SnCdSr [P63mc] / PET-OMat-S (machine-learned potential) / lowest optical phonon frequency at Γ (imaginary shown as negative) 69.88 cm^-1
Zr3Zn [Pmm2] / PET-OMat-S (machine-learned potential) / lowest optical phonon frequency at Γ (imaginary shown as negative) 46.07 cm^-1
pyrite-type silica / PBE0 / lowest optical phonon frequency at Γ (imaginary shown as negative) 344.4 cm^-1
MgSiF6 (magnesium fluorosilicate) [Fm-3m] / PBEsol / lowest optical phonon frequency at Γ (imaginary shown as negative) -47.47 cm^-1 / average electronic part of the relative permittivity 1.855 / static refractive index n(0) averaged over directions 1.362 / optical anisotropy Δn (ne − no) 0.000
InCuSr2O3S [P4/nmm], ε_biax = +1.6% in the (001) plane / SevenNet-0 (machine-learned potential) / lowest optical phonon frequency at Γ (imaginary shown as negative) -80.49 cm^-1
Ca2SnO4 (calcium orthostannate) [Pbam], ε_biax = +1.5% in the (001) plane / PBEsol / lowest optical phonon frequency at Γ (imaginary shown as negative) 101.0 cm^-1
gahnite (zinc aluminate), ε_biax = -1% in the (110) plane / r²SCAN+D3(BJ)-ATM / lowest optical phonon frequency at Γ (imaginary shown as negative) 195.4 cm^-1 / average electronic part of the relative permittivity 3.207 / static refractive index n(0) averaged over directions 1.791 [experiment: unstrained ZnAl2O4 (gahnite, Fd-3m): refractive index 1.8 (at 589 nm)]
NbTi3Si4 [Pmm2] / PBEsol / lowest optical phonon frequency at Γ (imaginary shown as negative) 100.1 cm^-1
SiGe [P3m1], at 3 GPa / PET-OMAD-S (machine-learned potential) / lowest optical phonon frequency at Γ (imaginary shown as negative) 52.06 cm^-1
SnCl3 [C2/m], at 2 GPa / rVV10 (remark: doubtful: the cells may differ in a second way, such as a distortion that only some of them made, so their differences needn't come from the stated change) / lowest optical phonon frequency at Γ (imaginary shown as negative) 20.06 cm^-1
Sr2SeH2 [I4/mmm] / LDA / lowest optical phonon frequency at Γ (imaginary shown as negative) 103.5 cm^-1 / average electronic part of the relative permittivity 5.350 / static refractive index n(0) averaged over directions 2.313 / optical anisotropy Δn (ne − no) 0.026
2H-molybdenum ditelluride [P63/mmc] / LDA / lowest optical phonon frequency at Γ (imaginary shown as negative) 29.06 cm^-1